First-principles data

face-centered cubic Rh was studied in r²SCAN+rVV10, where its total magnetic moment per atom equals 0.00 μB/atom.
trigonal In₃Ir₂ (P3̄m1, No. 164) was studied in r2SCAN, where its crystallographic density Dx equals 12.46 g/cc, its ΔE vs. competing phases equals 24 meV/atom, its cohesive energy equals 4.52 eV per atom and its D(EF) equals 0.61 per eV per atom.
tetragonal Al₂MgSiN₄ (I4̄2m, No. 121) was studied in at 0 K, r²SCAN, where its largest linear electro-optic coefficient at constant strain equals 0.88 pm/V, its maximum clamped electro-optic figure of merit n³r/ε (ε along the field) equals 0.91 pm/V and its maximum n³r (clamped) equals 7.6 pm/V.
monoclinic Sc₃AsTe₃ (P2₁/m, No. 11) (temperature: 300) was studied in r2SCAN, where its Γ_4ph/Γ_total of heat-carrying phonons at 300 K (r2SCAN, BTE) equals 4.4 % and its Λ at κ_cum/κL = 0.5 (r2SCAN phonon BTE, 300 K) equals 41.5 nm.
M-type LuTaO4 (C2/c) was studied in r2SCAN, where its BTE-calculated LTC along the a axis at 300 K using r2SCAN equals 6.77 W/mK, its component of the lattice thermal conductivity tensor along b at 300 K (DFT-r2SCAN, BTE) equals 4.25 W/mK, its lattice contribution to the c-axis thermal conductivity at 300 K from Boltzmann transport theory at the r2SCAN level equals 6.58 W/mK, its Λ at κ_cum/κL = 0.5 (r2SCAN phonon BTE, 300 K) equals 21.9 nm, its mean κ_lat at 300 K with no phonon–isotope scattering (r2SCAN phonon BTE) equals 5.76 W/mK and its Γ_4ph/Γ_total of heat-carrying phonons at 300 K (r2SCAN, BTE) equals 5.0 %.
Within r2SCAN, orthorhombic CuZrGe (Pnma, No. 62) is found to have a crystallographic density Dx of 7.81 g/cc, a ΔE vs. competing phases of 5 meV/atom, a cohesive energy of 5.13 eV per atom and a D(EF) of 0.40 per eV per atom.
orthorhombic Sc₅Si₂Se₂ (Cmce, No. 64) was studied in r2SCAN, where its total magnetic moment per atom equals 0.25 μB/atom.
monoclinic Sn₄Ni₃ (C2/m, No. 12) was studied in r2SCAN, where its total magnetic moment per atom equals 0.00 μB/atom.
Within r2SCAN, trigonal AlGeO₃ (P3̄1m, No. 162) is found to have a theoretical band gap Eg of 4.02 eV.
Ti3ZnO (Cmcm) was studied in r2SCAN, where its shear elastic modulus equals 98 GPa and its elastic modulus equals 245 GPa.
Within r2SCAN, rhombohedral HfLuN₂ (R3̄m, No. 166) is found to have a volume of 12.3 Å³/atom.
Within r²SCAN, harmonic, Cu3BSe4 (I-42m) is found to have a lowest zone-centre optical mode frequency calculated with r2SCAN (negative if imaginary) of 81 cm⁻¹, a highest Γ-point phonon frequency without LO-TO splitting (r2SCAN) of 546 cm⁻¹, a min. cell-doubling phonon freq. (r2SCAN, imaginary as negative) of 58 cm⁻¹, a r²SCAN minimum phonon frequency (negative if imaginary, otherwise set to 0) of 0 cm⁻¹, a maximum phonon frequency (r2SCAN) of 546 cm⁻¹ and a first moment of the normalized r2SCAN phonon density of states of 203 cm⁻¹.